Calculated properties

amorphous Ga-Zn-O with Ga:Zn = 2:1, O atom (bonded to 2 Ga and 1 Zn; 2.78 Å from the defect) at an O vacancy holding two H (charge +2; as one H on metal and a hydroxyl; the missing O was bonded to 2 Ga and 1 Zn; nearest metals Zn at 1.7 Å, Ga at 1.8 Å, Ga at 3.1 Å, Ga at 3.3 Å and Ga at 3.3 Å) by LAK on r²SCAN geometries (remark: such values missed their lab check; a learned potential made the glass; includes a lasting rearrangement of the glass) => electric quadrupole coupling constant C_Q of the O-17 nucleus 5.46 MHz
amorphous In-Ga-Zn oxide (In:Ga:Zn = 1:2:1), O atom (bonded to 1 In, 1 Ga and 1 Zn; 3.31 Å from the defect) at an O vacancy (charge 0; the missing O was bonded to 1 In, 1 Ga and 1 Zn; nearest metals Ga at 1.6 Å, Zn at 1.8 Å, In at 2.5 Å, Zn at 3.2 Å and Ga at 3.3 Å) by HSE06 on r²SCAN geometries (remark: such values missed their lab check; a learned potential made the glass) => electric quadrupole coupling constant C_Q of the O-17 nucleus 5.69 MHz
atomic Si on the N-terminated ε-TaN(10-11) surface, 1.2 Si atoms/nm², most stable site by BEEF-vdW on rescaled rev-vdW-DF2 geometries (remark: the same calculation in rev-vdW-DF2 missed its lab check on pure metals) => ΔE_ads(Si) with respect to solid Si, exothermic negative -0.31 eV
adlayer of acac on Al/Cu-terminated η2-CuAl(001) (axes b < c < a), 1.23 nm² cell, acac: acetylacetonate by RPBE//rev-vdW-DF2 (remark: not checked against measurements; the surface itself rearranges; at best metastable in rev-vdW-DF2; the program warned about an electronic state; may be far too high, as forms that rebuild the surface were set aside) => average formation energy ΔE_form per adsorbed species at 4.9 adsorbates/nm², with gaseous CH₄, H₂O and H₂ as references 6.87 eV
interstitial hydrogen near the HfO₂/Ge(001) heterointerface, 0.2 Å into the amorphous HfO2 from interface 1, the upper (001) face of Ge against HfO2, bonded to 1 O at charge +1, bonded to 1 O at charge -1 by TASK (remark: one site in one model; includes a wider rearrangement of the stack; the H stays a proton, with its electrons on the stack's own atoms; not converged with the cell's size; the same calculation in HSE06 missed its lab check) => E(+1/-1) − E_V, with E_V of Ge 0.61 eV
Langmuir–Hinshelwood step Si₂H₆* + Br* → SiH₃SiH₂* + HBr* on Br-precovered (7.9 Br per nm²), Si-terminated TaSi₂(10-12), 1.53 nm² cell by rev-vdW-DF2 (remark: this method missed its lab check on clean surfaces' barriers; the surface itself rearranges; it may split as it lands; the layer rearranges into a higher form than its reference, and a lower one may exist; an adsorbed state may be short-lived; the layer has a lower arrangement that the search missed; the barrier may be too high, as the path starts above the reactants' lowest state; may include a further rebuilding of the surface) => E_TS − E_IS, with the reactants adsorbed separately as the initial state 1.65 eV
Si–O bond scission in Si(CH₃)(OH)₂–OSi(OH)₃ (low-k SiCOH cluster model) by H₃PO₄ together with H₃O⁺ in water, 3 further explicit waters, etchant at 1 mol/L, its parts already together, an alternative to the lowest path found, associative path by ωB97M-V/SMD//B3LYP-D4 (remark: this method missed its lab check) => Δ‡G at 25 °C (greatest increase from the reactants or any preceding local minimum) 81.6 kJ/mol
Ta2Si (I4/mcm), free-standing 0.29 nm thick (110) film, 3 atomic layers, both faces Ta-terminated and cut 0.75 Å above the next Si layer, 300 K, current along [1-1-1] by PBEsol + non-self-consistent spin-orbit coupling on rescaled r²SCAN geometries (remark: not checked against measurements; the relaxation wasn't fully converged; functionals differ widely on its moments) => width-normalized ballistic conductance 4.24 G₀/nm, ballistic conductance per unit area 1.13 ×10¹⁵ S/m², per-area ballistic conductance ratio (G/A)/(G/A)_bulk 3.84, σ/σ_bulk (same constant τ) 4.10
amorphous InGaZnO_x (In/Ga/Zn molar ratio 1/3/6), O atom (bonded to 1 Ga and 3 Zn; 2.79 Å from the defect) at an O vacancy holding one H (charge -1; as H on metal; the missing O was bonded to 1 In, 1 Ga and 2 Zn; nearest metals Zn at 1.9 Å, Zn at 2.0 Å, Ga at 2.0 Å, In at 2.2 Å and Zn at 2.8 Å) by HSE06 on r²SCAN geometries (remark: such values missed their lab check; a learned potential made the glass; it may ionize in a larger cell; metals trap two of the electrons, and in HSE06 such forms are almost never as stable as charge +1) => electric quadrupole coupling constant C_Q of the O-17 nucleus 3.34 MHz
clean aluminum (111) surface, reaction WCl5 → WCl4* + Cl* (dissociative adsorption), 1.10 nm² cell by RPBE//r²SCAN+rVV10 (remark: r2SCAN+rVV10 missed its lab check on barriers) => activation energy from the adsorbed state 0.09 eV, relative energy of the transition state (zero = separated reactants) -1.24 eV, activation energy for the back reaction 0.39 eV
[RuI(H₂O)₅]⁺ dissolved in water, octahedral, singlet by ωB97M-V/SMD//B3LYP-D4 with no outer waters => Ru–I Wiberg BO 0.50, minimum ruthenium–water Wiberg bond index 0.25, highest Wiberg bond index (WBI) between Ru and a coordinated water molecule 0.29
reaction Mo(acac)3* + O* → Mo(CH3C(O)CC(CH3)O)(acac)2* + OH* on Mo(110) precovered with 6.8 O per nm², 1.75 nm² cell, acac: acetylacetonate by r²SCAN+rVV10//rev-vdW-DF2 (remark: the same calculation in rev-vdW-DF2 missed its lab check on clean surfaces' barriers; close to its periodic image, so may depend on the cell's size; the clean surface's cell may differ in width) => transition-state energy relative to that on the clean surface, both referenced to the gas phase 2.81 eV
indium gallium zinc oxide (InGaZnO₄) (P2/m, no. 10), defect pair of a fluorine-for-oxygen substitution and a fluorine interstitial, with its cations ordered, on the O site with 2 Ga + 2 Zn neighbours at a mean 1.99 Å, net spin 1 μB at charge +1 and 0 μB at charge 0 by HISS (remark: such values missed their lab check) => vertical emission energy for radiative electron capture at charge state +1 1.29 eV, vertical valence-band-to-defect transition energy, initial charge +1 2.76 eV
interstitial H near the interface of ZrO₂/SiO₂ on Si(001), 2.7 Å into the amorphous SiO2 from interface 3, the second interface of SiO2 with ZrO2, bonded to 1 O at charge +1, bonded to 1 Si at charge -1 by DFT (r2SCAN) (remark: one site in one model; the same calculation in HSE06 missed its lab check) => E(+1/-1) − E_V, with E_V of Si 0.41 eV
Al(N(CH₃)₂)F₂ on the Al-terminated Ni₂Al₃(10-11) surface by detailed balance with unit sticking on rev-vdW-DF2 (remark: this method missed its lab check on binding energies) => desorption rate constant at 200 °C, log10(k/s⁻¹) -11.8, desorption rate constant at 300 °C, log10(k/s⁻¹) -6.6, desorption rate constant at 400 °C, log10(k/s⁻¹) -2.9
wurtzite ZnO (P63mc), Ag on Zn's site next to interstitial Li, charge +1, spin 1/2, about Cs symmetry, nucleus: O with 3 Zn at 1.96 to 2.03 Å and 1 Ag at 2.04 Å, 2.04 Å from the atom with the most spin by DD-PBE0 on HSE06 geometries => ¹⁷O hyperfine coupling (A_xx + A_yy + A_zz)/3 -19.7 MHz, ¹⁷O anisotropic hfi parameter (A∥ − a)/2 -27.6 MHz, ¹⁷O nuclear quadrupole coupling e²Qq/h -2.25 MHz, net spin within the atom's Voronoi cell 0.162 electrons
amorphous Ga-Zn-O with Ga:Zn = 1:5, O atom (bonded to 4 Zn at 1.94 to 2.07 Å), defect-free, quenched sample 4 by r²SCAN with semicore states (remark: such values missed their lab check; a learned potential made the glass) => electric quadrupole coupling constant C_Q of the O-17 nucleus -1.59 MHz
HfO₂/SiO₂ dielectric stack on the (001) surface of Si₀.₇₅Ge₀.₂₅ constrained in plane to the Si lattice constant, Si atom (bonded to 3 Si at 2.35 to 2.41 Å; 2.2 Å from the defect's centre; 7.3 Å into the Si0.75Ge0.25 from the Si0.75Ge0.25/SiO2 interface at the channel's lower face) at a Si vacancy (charge -1; spin moment 1 μB; 7.3 Å into the Si0.75Ge0.25 from the Si0.75Ge0.25/SiO2 interface at the channel's upper face) in a stack by PBEsol ΔSCF on HSE06 geometries (remark: atoms' shifts narrowly missed their lab check; one small model of the interface; the alloy is an ordered stand-in; the mean of any spin-split line; includes a move of the unpaired electrons, which photoemission may not show; the frozen core made Si's shifts 12% too large in test molecules) => Si 2p BE shift (reference: mean line position inside defect-free Si₀.₇₅Ge₀.₂₅) -0.72 eV
diamond (carbon), defect pair of the vacancy and a hydrogen interstitial, charge -3, atom: C with 1 H at 1.11 Å and 3 C at 1.51 Å, 1.1 Å from the defect by r²SCAN ΔSCF (remark: such values missed their lab check; one k-point can split like atoms by about 0.3 eV) => initial-state C 1s binding-energy shift with respect to the pristine crystal -4.23 eV, core-hole screening component of the carbon 1s XPS chemical shift vs. the defect-free crystal 0.12 eV
[VOF₃(OH)]²⁻ in aqueous solution, trigonal bipyramidal, doublet by B3LYP-D4/C-PCM with 12 explicit outer waters => average vanadium–fluorine bond length 1.939 Å, mean bond length ⟨V–O_oxo⟩ 1.603 Å, average V–OH bond length 1.911 Å, number of H-bonds donated to outer-shell waters 1, number of H-bonds accepted by the solute from the outer waters 8
c-indium sesquioxide, rhodium-for-indium substitution, charge +1, spin 1/2, on the In site with 6 O at a mean 2.18 Å, about Ci symmetry, nucleus: In with 6 O at 2.13 to 2.27 Å, 3.34 Å from the atom with the most spin, mean of 2 alike by r²SCAN on HSE06 geometries (remark: the isotropic part lacks core polarization) => isotropic part of the ¹¹⁵In hyperfine interaction -22.9 MHz, anisotropic ¹¹⁵In hyperfine interaction constant b (A∥ = a + 2b) 0.44 MHz
vacancy-compensated Li-doped wurtzite ZnO (Li on 4.17% of cation sites, vacancies on 2.08% of O sites), stress-free, one quasi-random Zn46Li2O47 cell, single domain by DFT (r2SCAN) (remark: not checked against measurements) => piezoelectric constant e33 1.22 C/m², piezoelectric constant e31 -0.62 C/m², piezoelectric constant e15 -0.47 C/m², e31,f -1.25 C/m²
lone Ag adatom on 3% biaxially compressed Cu(100) by transition-state theory on RPBE with r²SCAN+rVV10's prefactor (remark: not checked against measurements) => hopping rate per path in the easiest direction at 25 °C 2.4e+07 s⁻¹, hopping rate per path in the easiest direction at 100 °C 2.4e+08 s⁻¹, hopping rate per path in the easiest direction at 250 °C 3.2e+09 s⁻¹, hopping rate per path in the easiest direction at 400 °C 1.4e+10 s⁻¹
cleavage of the Si–H bond in the silicon cluster model SiH(SiH₃)₂–H by HF in aqueous solution, 2 further explicit waters, etchant at 1 mol/L, associative path by ωB97M-V/C-PCM//B3LYP-D4 (remark: this method missed its lab check; in ωB97M-V/SMD it lies below a neighboring minimum, so is no barrier from that side) => G(TS2) − G(separated reactants) for the Si–H bond-breaking and H-transfer step at 25 °C 130.3 kJ/mol
reaction of HF₂⁻ with the SiGe oxide model cluster Ge(OH)₃-OSiH₃ in water that breaks the Ge–O bond, 1 further explicit water, etchant at 1 mol/L, associative path by DLPNO-CCSD(T)/CBS//B3LYP-D4 plus ωB97M-V/SMD solvation (remark: this method missed its lab check; the change with temperature is unreliable; with so few waters the barrier may be far off) => log10 of the Eyring rate constant per bond (s⁻¹) at 80 °C and 1 M etchant 6.2
F⁻-induced Si–O bond scission in the SiO₂ model cluster SiF₃-OSi(OH)₃ in water, 2 further explicit waters, etchant at 1 mol/L, associative path by DLPNO-CCSD(T)/CBS//B3LYP-D4 plus ωB97M-V/SMD solvation (remark: this method missed its lab check) => Δ‡G at 25 °C (greatest increase from the reactants or any preceding local minimum) 59.6 kJ/mol, log10 of the Eyring rate constant per bond (s⁻¹) at 25 °C and 1 M etchant 2.3
monoclinic zirconium oxide (P2₁/c, no. 14), defect pair of a carbon-for-oxygen substitution and a chlorine-for-oxygen substitution, charge -2, spin 1/2, on the O site with 4 Zr at a mean 2.21 Å and the O site with 3 Zr at a mean 2.09 Å, about C1 symmetry, nucleus: O with 4 Zr at 2.11 to 2.31 Å, 2.11 Å from the atom with the most spin by hybrid DFT (HSE06) => ¹⁷O principal hyperfine coupling constant (smallest in magnitude) 6.84 MHz, oxygen-17 hyperfine interaction tensor eigenvalue with the middle absolute value 9.67 MHz, principal component of A(¹⁷O) with the largest absolute value -11.4 MHz, core contribution to the ¹⁷O Fermi contact term 2.85 MHz
vapor-phase ligand metathesis of WH(O)₂Cl with SiH₄ giving WH₂(O)₂ and SiH₃Cl by r²SCAN-D4//ωB97X-D3(BJ) (remark: not checked against measurements) => ΔH_rxn at 298 K 73.0 kJ/mol
elementary step C₂H₂* → CHC* + H* on the Si-terminated (210) surface of HfSi (cell with b < c < a) by RPBE//rev-vdW-DF2 (remark: not checked against measurements) => ΔE_rxn (species adsorbed separately) 0.58 eV
amorphous GeSe network, reaction Ge-Ge + H2O → Ge-OH + H-Ge of one molecule with one Ge-Ge bond, at one 2.56 Å bond picked as typical, with the attacked Ge bonded to 1 Se and 2 Ge, and the leaving Ge to 1 Se and 3 Ge at angles of 98°, 128° and 132° to the bond by rev-vdW-DF2 on r²SCAN+rVV10 geometries (remark: the same calculation in r2SCAN+rVV10 missed its lab check on reaction energies; a learned potential made the glass; the attacked bond doesn't fully break; includes a lasting rearrangement of the glass) => reaction energy relative to the gas-phase molecule and the pristine glass (negative = exothermic) 0.71 eV
hydroxylated HfO₂ (monoclinic) (-111), 2.3 terminal + 2.3 bridging OH/nm^2, reaction O-H* + ZrCp(NMe2)3 → O-Zr(C5H5)(NMe2)2* + HNMe2 (first ligand exchange), 1.31 nm² cell by r²SCAN+rVV10 (remark: not checked against measurements) => binding energy before reaction (negative if bound) -1.49 eV, reaction energy with both reactants and products at infinite separation -0.91 eV, energy of the separated products relative to the separated reactants, at the best site found -3.24 eV, product-complex energy relative to the separated reactants (products adsorbed, not yet desorbed) -1.77 eV, desorption energy of the gas-phase product 0.87 eV
amorphous In-Zn-O with In:Zn = 1:1, In atom (bonded to 5 O; to 6 O without the defect; 3.52 Å from the defect) at interstitial H (charge -1; as a hydroxyl; nearest metals Zn at 2.5 Å, In at 2.6 Å, In at 2.8 Å, Zn at 2.8 Å and In at 3.5 Å) by HSE06 on r²SCAN geometries (remark: such values missed their lab check, which had only other elements; a learned potential made the glass; it may ionize in a larger cell; metals trap two of the electrons, and in HSE06 such forms are almost never as stable as charge +1; includes a lasting rearrangement of the glass) => ¹¹⁵In quadrupolar coupling constant C_Q -209 MHz